Q: What does r2SCANh give for Ga24ZrGe5O48 (P2/m)?
A: The magnetic moment per atom is 0.00 μB/atom.

Task: estimate the r²SCAN result for Cu2CoO3 (Pmmn).
Answer: formation energy per atom -0.84 eV per atom

Task: estimate the HSE result for CuGePS (Pca21).
Answer: magnetic moment per atom 0.00 μB/atom

Q: What does HSE06+D3 give for Bi4O7 (P-1)?
A: The magnetic moment per atom is 0.00 μB/atom.

Q: What does r2SCANh give for chalcopyrite BeSiAs2 (I-42d)?
A: The calculated minimum direct band gap is 1.77 eV, the calculated electronic band gap E_g with SOC included is 1.67 eV, the density is 4.12 g/cm3 and the signed distance to the hull of all other phases (positive above) is -123 meV/atom.

Q: What does r2SCAN+rVV10 give for Li2SrSnTe4 (I-42m)?
A: The elastic shear modulus is 13 GPa and the Young's modulus of elasticity is 35 GPa.

Q: What does r²SCAN give for ScAsTe(210) (Pnma)?
A: The surface energy γ is 0.68 J/m^2.

Task: estimate the r²SCAN result for La2RuN3 (Immm).
Answer: largest atomic magnetic moment 0.99 μB, saturation magnetization 0.00 T, abs((N_↑ − N_↓)/(N_↑ + N_↓)) at E_F 0.00 % and energy of the lowest non-ferromagnetic order relative to the ferromagnetic state -85 meV per magnetic atom